First-principles data

At the RPBE ΔSCF on r²SCAN+rVV10 geometries level, a surface Rh atom (bonded to 9 Rh, and to I of the adsorbate; 0.1 Å above the adsorbate-free surface's top heavy atom; one of 3 alike) beside intact adsorbed HI on bare Rh(111) (coverage 1.01 per nm²) (remark: its lab check passed, but had no case like this; at best metastable, as a reacted form is lower) shows a Rh 3d5/2 binding energy (referenced to the Fermi level, calibrated to one measured line) of 306.87 eV and a Rh 3d5/2 BE shift from the substrate signal of -0.35 eV.